Compound	Symmetry	Functional	Result
ordered Si0.75Ge0.25Cl2	Pm, monoclinic	HSE06+D3	calculated VBM–CBM gap 2.91 eV
MgCd2Zn2S5	R3m, rhombohedral	DFT (PBEsol)	formation enthalpy -0.85 eV/atom